Calculated properties

Task: estimate the PET-OMat-S (machine-learned potential) result for CsZnBr3 [P63/mmc].
Answer: elastic stiffness coefficient c44 1.29 GPa and Poisson's ratio ν_H in the Hill approximation 0.344

Q: What does GGA-PBEsol give for TaNbSrKO₆ [#216] (at the lattice parameters of KSrNbBiO₆)?
A: The near-Fermi-level density of states (DOS, window half-width ≈ 0.2 eV) is 0.205 states/eV per atom.

Q: What does PET-OMat-S (machine-learned potential) give for Mn₂La₂N₃Cl₃ [#187] (remark: without LO-TO splitting)?
A: The ω_max(Γ) is 557 1/cm.

Q: What does GGA-PBE give for ScInN2 [Pmmn]?
A: The a is 3.274 angstrom, the length of lattice vector b is 4.616 angstrom, the lattice constant c is 6.475 angstrom, the density ρ is 6.373 g cm⁻³ and the mean NN distance is 2.260 angstrom.